PBEsol ΔSCF on r2SCAN geometries gives Au on Si's site in zinc-blende SiGe (space group F-43m) (an ordered alloy, charge -1, atom: Ge with 3 Si at 2.35 to 2.42 Å and 1 Au at 2.46 Å, 2.5 Å from the defect) (remark: such values missed their lab check; the ground state's spin is unsure; one k-point can split like atoms by about 0.3 eV; less sure, as charge may have moved towards the hole) a ΔE<sub>B</sub>(Ge 2p) relative to the perfect crystal of -0.51 eV. PBEsol ΔSCF on r2SCAN geometries gives the complex formed by a germanium atom occupying an indium lattice site and a zinc atom occupying an indium lattice site (GeIn–ZnIn) in bixbyite In<sub>2</sub>O<sub>3</sub> (space group Ia-3, No. 206) (charge 0, on the In site with 6 O at 2.18 Å and the In site with 6 O at 2.13 to 2.23 Å, atom: Ge with 6 O at 1.88 to 2.00 Å, part of the defect) (remark: such values missed their lab check) a Ge 2p XPS chemical shift vs. Ge on the In site (q = +1) of -0.49 eV. HSE06 ΔSCF predicts that a Ge atom (bonded to 4 O at 1.72 to 1.74 Å; 4.9 Å into the amorphous GeO2 from the interface) in a stack of GeO2 on Ge(001) (remark: atoms' shifts narrowly missed their lab check; one small model of the interface; includes this model's interface dipole) has a Ge 2p CLS vs. mean BE inside the Ge of 2.23 eV. PBEsol ΔSCF on HSE06 geometries predicts that a Ge atom (bonded to 3 Si at 2.39 to 2.47 Å; 2.1 Å from the defect's centre; 7.4 Å into the Si0.75Ge0.25 from the interface) at a Ge vacancy (charge -1; spin moment 1 μB; 6.3 Å into the Si0.75Ge0.25 from the interface) in a stack of SiO<sub>2</sub>/Si<sub>0.75</sub>Ge<sub>0.25</sub>(001) stack with the Si<sub>0.75</sub>Ge<sub>0.25</sub> coherently strained to silicon (remark: atoms' shifts narrowly missed their lab check; one small model of the interface; the alloy is an ordered stand-in; the mean of any spin-split line) has a XPS binding-energy shift of Ge 2p from the same atom's defect-free value of -0.75 eV. HSE06 ΔSCF gives a Ge atom (bonded to 1 O at 1.86 Å, 1 F at 2.02 Å and 3 Ge at 2.49 to 2.69 Å; bonded to the added F; 0.2 Å into the Ge from the interface) at a Ge dangling bond (backed by three Ge) with added F (charge 0; 0.1 Å into the amorphous Al2O3 from the interface) in a stack of Al<sub>2</sub>O<sub>3</sub> on (001) germanium (remark: atoms' shifts narrowly missed their lab check; one small model of the interface; includes a wider rearrangement of the stack) a Ge 2p core-level binding-energy shift ΔE<sub>B</sub> from the average peak position inside the pristine germanium of 0.81 eV. PBEsol ΔSCF on r2SCAN geometries gives the complex formed by an aluminum atom occupying an yttrium lattice site and a germanium atom occupying an yttrium lattice site (AlY–GeY) in cubic Y<sub>2</sub>O<sub>3</sub> (space group Ia-3, No. 206) (charge +1, on the Y site with 6 O at 2.28 Å and the Y site with 6 O at 2.25 to 2.33 Å, atom: Ge with 4 O at 1.78 to 1.83 Å, part of the defect) (remark: such values missed their lab check) a Ge 2p XPS chemical shift vs. Ge on the Y site (q = +1) of -0.17 eV. r2SCAN ΔSCF on HSE06 geometries predicts that a Ge atom (bonded to 2 Si at 2.40 Å and 1 Ge at 2.58 Å; 2.1 Å from the defect's centre; 2.1 Å into the Si0.5Ge0.5 from the interface) at a Ge vacancy (charge 0; 0.7 Å into the Si0.5Ge0.5 from the interface) in a stack of fully strained Si<sub>0.5</sub>Ge<sub>0.5</sub> epilayer on (001)-oriented silicon (remark: atoms' shifts narrowly missed their lab check; one small model of the interface; includes a wider rearrangement of the stack; atoms move off their sites) has a XPS binding-energy shift of Ge 2p from the same atom's defect-free value of -0.16 eV. HSE06 ΔSCF on r2SCAN geometries predicts that the complex formed by a bismuth substitutional and hydrogen at an interstitial site (Bi<sub>Ge</sub>–H<sub>i</sub>) in diamond-cubic Ge (at the measured lattice, charge 0, atom: Ge with 1 H at 1.59 Å, 3 Ge at 2.42 Å and 1 Bi at 3.02 Å, 1.6 Å from the defect) (remark: such values missed their lab check; one k-point can split like atoms by about 0.3 eV) has a ΔE<sub>B</sub>(Ge 2p) relative to the perfect crystal of -0.19 eV. r2SCAN ΔSCF predicts that the complex formed by a germanium substitutional and a tellurium substitutional (GeSi–TeSi) in c-Si (charge 0, atom: Ge with 3 Si at 2.36 to 2.37 Å and 1 Te at 2.76 Å, part of the defect) (remark: such values missed their lab check; one k-point can split like atoms by about 0.3 eV; less sure, as charge may have moved towards the hole) has a Ge 2p XPS chemical shift vs. Ge on the Si site (q = 0) of -0.06 eV and a core-hole screening contribution to the Ge 2p binding-energy shift with respect to substitutional Ge_Si with charge 0 of -0.49 eV. PBEsol ΔSCF on HSE06 geometries predicts that a Ge atom (bonded to 1 O at 1.86 Å, 1 Cl at 2.11 Å and 2 Ge at 2.45 to 2.49 Å; bonded to the added Cl; 0.8 Å into the Ge from the interface) at a Ge dangling bond (backed by two Ge and one O) with added Cl (charge 0; 0.1 Å into the amorphous HfO2 from the interface) in a stack of HfO<sub>2</sub> on (001) germanium (remark: atoms' shifts narrowly missed their lab check; one small model of the interface) has a XPS binding-energy shift of Ge 2p from the same atom's defect-free value of 0.29 eV, a Ge 2p initial-state shift referenced to the same atom without the defect of 0.29 eV and a final-state contribution to the Ge 2p core-level shift relative to the same atom without the defect of 0.00 eV. r2SCAN ΔSCF on HSE06 geometries gives a Ge atom (bonded to 2 Si at 2.45 to 2.46 Å and 1 Ge at 2.54 Å; 0.0 Å from the defect's centre; 0.7 Å into the Si0.25Ge0.75 from the interface) at a Ge dangling bond (backed by two Si and one Ge) (charge -1; 0.7 Å into the Si0.25Ge0.75 from the interface) in a stack of SiO2 on relaxed Si0.25Ge0.75(001) (remark: atoms' shifts narrowly missed their lab check; one small model of the interface; the alloy is an ordered stand-in) a Ge 2p XPS peak shift towards higher binding energy from the mean peak position inside defect-free Si<sub>0.25</sub>Ge<sub>0.75</sub> of -1.15 eV. r2SCAN ΔSCF gives the complex formed by a fluorine atom occupying a carbon lattice site and a germanium atom occupying a silicon lattice site (FC–GeSi) in 4H-SiC (4H polytype, charge +1, on the C site with 4 Si at 1.89 Å and the Si site with 4 C at 1.89 to 1.90 Å, atom: Ge with 3 C at 1.95 to 2.05 Å, part of the defect) (remark: such values missed their lab check) a Ge 2p XPS chemical shift vs. Ge on the Si site (q = 0) of -0.15 eV, an initial-state contribution to the Ge 2p core-level shift relative to substitutional Ge on the Si site in charge state 0 of 0.20 eV and a core-hole screening contribution to the Ge 2p binding-energy shift with respect to substitutional Ge_Si with charge 0 of -0.35 eV.